DFT results

We ran DFT-HSE06 on a (11-20) slab of Ta<sub>2</sub>VC<sub>2</sub> (tantalum vanadium carbide) (space group R-3m, #166) (9.2 Å slab) and found that its work function is 3.37 eV. We ran DFT-PBEsol on a (010) slab of Ti-Cu-Al compound Ti<sub>3</sub>Cu<sub>2</sub>Al<sub>4</sub> (space group C2/m, #12) (4.2 Å slab) and found that its work function is 4.52 eV. When a (100) slab of V-W compound VW<sub>8</sub> (space group I4/mmm, #139) (4.7 Å slab) is calculated with DFT-r2SCAN, the work function is 3.94 eV. We ran DFT-r2SCAN on the (001) surface of Tl2CdGeSe4 (space group I-42m) (10.0 Å film) (remark: doubtful) and found that its work function is 5.36 eV. We ran DFT-r2SCAN on the (11-20) surface of TiCoAl2 (space group R3m) (7.1 Å film) and found that its work function is 3.84 eV. We ran DFT-r2SCAN on a (110) slab of Ca-Zr-Pd compound Ca<sub>3</sub>ZrPd<sub>4</sub> (space group P4/mmm, #123) (7.2 Å slab) and found that its work function is 3.32 eV. When a (11-20)-oriented Au<sub>2</sub>GeSb surface (space group R-3m, #166) (4.0 Å slab) is calculated with SCAN+rVV10 (remark: doubtful), the work function is 4.52 eV. We ran DFT-HSE06 on the (110) surface of YScCu2 (space group P4/mmm) (9.4 Å film) and found that its work function is 3.35 eV.